Simulation summary

[r2SCAN on HSE06 geometries] β-silicon nitride in #176, (Al_Si + Mg_Si) complex, charge 0, spin 1/2, about C1 symmetry, nucleus: N with 2 Si at 1.63 to 1.66 Å and 1 Mg at 1.92 Å, 3.07 Å from the atom with the most spin (remark: in a test radical the isotropic part was over 25% off the all-electron value): ¹⁴N isotropic hyperfine coupling constant = 3.83 MHz, ¹⁴N anisotropic hyperfine constant b (A∥ = a + 2b) = 2.28 MHz
[PBEsol on HSE06 geometries] hexagonal boron nitride, (N_B + O_N) complex, at the measured lattice, charge 0, spin 1/2, about Cs symmetry, nucleus: N with 2 N at 1.39 Å, part of the defect and with the most spin: ¹⁴N isotropic hyperfine coupling constant = 24.3 MHz, ¹⁴N anisotropic hyperfine constant b (A∥ = a + 2b) = 35.4 MHz, e²Qq/h (¹⁴N) = 4.45 MHz, ∫(ρ↑ − ρ↓) dV over the atom's Voronoi cell = 0.596 electrons
[DD-PBE0 on HSE06 geometries] GaN (gallium nitride), (Fe_Ga + F_i) complex, charge -1, spin 5/2, about Cs symmetry, nucleus: N with 3 Ga at 1.88 to 1.96 Å and 1 Fe at 2.06 Å, 2.06 Å from the atom with the most spin: ¹⁴N isotropic hyperfine coupling constant = 6.25 MHz, ¹⁴N anisotropic hyperfine constant b (A∥ = a + 2b) = 1.37 MHz, e²Qq/h (¹⁴N) = -0.97 MHz, ∫(ρ↑ − ρ↓) dV over the atom's Voronoi cell = 0.166 electrons
[DD-PBE0 on HSE06 geometries] AlN (aluminum nitride), Pd_Al defect, charge -2, spin 1/2, about Cs symmetry, nucleus: N with 3 Al at 1.82 Å and 1 Pd at 2.15 Å, 2.15 Å from the atom with the most spin: ¹⁴N isotropic hyperfine coupling constant = 13.5 MHz, ¹⁴N anisotropic hyperfine constant b (A∥ = a + 2b) = 5.48 MHz, e²Qq/h (¹⁴N) = 1.44 MHz, ∫(ρ↑ − ρ↓) dV over the atom's Voronoi cell = 0.103 electrons
[PBEsol on HSE06 geometries] MgO in Fm-3m, N on O's site next to Na on Mg's site, charge +1, spin 1/2, about Cs symmetry, nucleus: N with 1 O at 1.46 Å, 4 Mg at 1.96 to 2.38 Å and 1 Na at 2.70 Å, part of the defect and with the most spin (remark: this charge is never the stable one): ¹⁴N isotropic hyperfine coupling constant = 14.8 MHz, ¹⁴N anisotropic hyperfine constant b (A∥ = a + 2b) = 33.6 MHz, e²Qq/h (¹⁴N) = -8.41 MHz, ∫(ρ↑ − ρ↓) dV over the atom's Voronoi cell = 0.651 electrons
[DD-PBE0 on HSE06 geometries] bixbyite In2O3 in Ia-3, Ga on In's site next to N on O's site, charge +3, spin 1, on the In site with 6 O at a mean 2.19 Å, about C1 symmetry, nucleus: N with 1 O at 1.25 Å and 1 Ga at 2.06 Å, part of the defect and with the most spin (remark: the ground state is unsure): ¹⁴N isotropic hyperfine coupling constant = 18.2 MHz, ¹⁴N anisotropic hyperfine constant b (A∥ = a + 2b) = -16.3 MHz, e²Qq/h (¹⁴N) = 1.80 MHz, ∫(ρ↑ − ρ↓) dV over the atom's Voronoi cell = 1.157 electrons
[PBEsol on HSE06 geometries] GaAs (gallium arsenide), (N_As + H_i) complex, charge 0, spin 1/2, about C3v symmetry, nucleus: N with 1 H at 1.04 Å and 3 Ga at 2.05 Å, part of the defect, 3.23 Å from the atom with the most spin: ¹⁴N isotropic hyperfine coupling constant = 51.1 MHz, ¹⁴N anisotropic hyperfine constant b (A∥ = a + 2b) = 2.78 MHz, e²Qq/h (¹⁴N) = -0.09 MHz, ∫(ρ↑ − ρ↓) dV over the atom's Voronoi cell = 0.059 electrons
[DD-PBE0 on HSE06 geometries] GaP (gallium phosphide), (N_P + Va_Ga) complex, charge -1, spin 1, about C3v symmetry, nucleus: N with 3 Ga at 1.91 Å, part of the defect, 4.12 Å from the atom with the most spin: ¹⁴N isotropic hyperfine coupling constant = -0.29 MHz, ¹⁴N anisotropic hyperfine constant b (A∥ = a + 2b) = -0.02 MHz, e²Qq/h (¹⁴N) = -3.29 MHz, ∫(ρ↑ − ρ↓) dV over the atom's Voronoi cell = 0.005 electrons